Simulation summary

Q: What does r²SCAN+rVV10 give for HfSnSeTe3 (Pm)?
A: The volume is 31 Å³/atom.